Computed values

B on Al's site next to Li on Al's site in wurtzite AlN (space group P63mc) was studied in DFT-HSE06 (remark: the host may rearrange around B_Al–Li_Al(+2); another spin is within 0.1 eV), where its net spin moment at charge +2 equals 2 μB. Within DFT-r2SCAN, the Sc6GeTe5 (10-1) surface (space group No. 12) (terminated by Sc over Sc4GeTe5) is found to have an out-of-plane displacement of outer scandium atoms (positive away from the slab centre) of -0.53 Å. Within r²SCAN with HSE06 band edges, S on As's site in FeAs4 (space group C2221) (site 8c at 0.22 0.48 0.7) is found to have a charge-state transition level (+1/0) referenced to the VBM of 1.40 eV and a charge-state transition level (+1/0) under the CBM of 0.10 eV. The Ca_Zr–Sc_Zr center in baddeleyite (zirconia) was studied in PBE0 (remark: the host may rearrange around Ca_Zr–Sc_Zr(0); the host may rearrange around Ca_Zr(0)), where its pair binding energy ((Ca_Zr-Sc_Zr)⁰ from Ca_Zr⁰ + Sc_Zr⁰, > 0 is attractive) equals 0.85 eV.